formula, symmetry, system, method, work function φ [eV]
Ti2Si, I4/mcm, (332) surface, GGA-PBEsol, 4.18
MoRh2, Cmcm, (311) surface, r²SCAN, 4.77
Ta5NbC6, C2/m, (131) surface, r²SCAN, 3.57
GdNi4B (gadolinium nickel boride), "P6/mmm, #191", (10-11) facet, r²SCAN, 3.67
CaGaP (calcium gallium phosphide), "Pnma, #62", (001) facet, r2SCAN+rVV10, 4.05
La16Si11Sb, "P-4, #81", (110) facet, r²SCAN, 3.16
C14 HfAl2, P63/mmc, (21-30) surface, r²SCAN, 4.06
Mn-Ni compound Mn2Ni, "Pnma, #62", (012) facet, r²SCAN, 4.30
Ta7Nb, I4/mmm, (116) surface, r²SCAN, 4.37
Y2GeO2, I4/mmm, (102) surface, r²SCAN, 2.73
Hf3Ge (hafnium germanide), "P42/n, #86", (110) facet, r2SCAN+rVV10, 3.58
Pd5Si2 (palladium silicide), "C2/c, #15", (11-1) facet, r²SCAN, 4.70
HoNi2Al5, Immm, "(103) surface, no spin", r²SCAN, 4.34
ScNi6Ge4 (scandium nickel germanide), "R-3m, #166", (10-11) facet, r²SCAN, 3.93
Ti3Te2 (titanium telluride), "I4/mmm, #139", (001) facet, r2SCAN+rVV10, 4.21
Tb2PdAl4Ge2, I4/mmm, (114) surface, r²SCAN, 4.26